Ni0.938Cu0.062O in Fm-3m, random alloy by r2SCAN+U → volume per atom 9 Å³/atom
Cs2Pt(NO3)5 in P3221 by r²SCAN → volume per atom 16 Å³/atom
Mo$_{0.103}$W$_{0.897}$S$_{2}$ in R3m, disordered solid solution by r2SCAN+rVV10 → volume per atom 18 Å³/atom
quadruple perovskite SrCu3Fe4O12 in Im-3 by r2SCAN+U → volume per atom 10 Å³/atom
Co1 Mn4 O8 in C2/m by r²SCAN → volume per atom 11 Å³/atom
Mo1 N2 Zr1 in Pnma by r²SCAN → volume per atom 11 Å³/atom
Mn$_{1.25}$Zr$_{3.75}$Si$_{3}$ in P6$_{3}$/mcm, disordered solid solution by r²SCAN → volume per atom 18 Å³/atom
Al$_{0.933}$Rh$_{0.067}$P in F$\bar{4}$3m, disordered solid solution by r²SCAN → volume per atom 20 Å³/atom